Calculated properties

| Compound | Symmetry | Case | Functional | Density of states within about 0.2 eV of the Fermi level [states/eV per atom] |
|---|---|---|---|---|
| (11-20)-oriented HfTaCN surface | R-3m | 6.3 Å thick film | HSE06 | 0.341 |
| Ag₂CuInS₄ | I-4 | - | r²SCAN+D3(BJ)-ATM | 0.736 |
| (110)-oriented TaO₂ surface | I4₁/a | 3.4 Å thick film | PBEsol | 0.478 |
| Y5Sc4Rh4 | I4/m | (101) surface, 3.9 Å film | HSE06 | 0.772 |